Calculated properties

ZnCdN12 in P1, #1 / LAK (remark: doubtful: it includes the strain energy of another functional's geometry) / E_mix (ref. ZnN6 and CdN6, both C2) 11.52 meV atom⁻¹